Simulation summary

| crystal | theory | remark | E(step foot) − E(terrace) [eV] |
|---|---|---|---|
| a single Au adatom at a B step (with a triangular microfacet) of Pd(111) | RPBE | the slab's magnetism may be an artefact | -0.485 |